DFT results

Crystal  Space group  Case  Functional  Density of states within about 0.2 eV of the Fermi energy [states/eV per atom]  Elastic strain energy [meV/atom]  Average in-plane normal stress (+ tensile, − compressive) [GPa]
D019 SnV$_3$  P6$_3$/mmc  (0001) plane strained biaxially by -1%  GGA-PBEsol  1.395  2.870  -2.930
RuPd3Ge4  Pm  +3% biaxial strain in the (001) plane, other dimensions held  GGA-PBEsol  0.402  27.24  8.869